HSE06 on r2SCAN geometries run on low-density non-crystalline InGaZnO4 (mass density 4.75 g/cm³), Zn atom (neighbours O at 1.85, 1.88, 1.92 and 2.47 Å; nearest metal Ga at 2.94 Å; 3.18 Å from the defect) at interstitial H (charge +1; as a hydroxyl; nearest metals Ga at 2.4 Å, In at 2.7 Å, Zn at 2.9 Å, In at 2.9 Å and Zn at 3.2 Å) (remark: such values missed their lab check; a learned potential made the glass) finished: QCC C_Q for Zn-67 = 53.3 MHz, EFG asymmetry parameter η = 0.32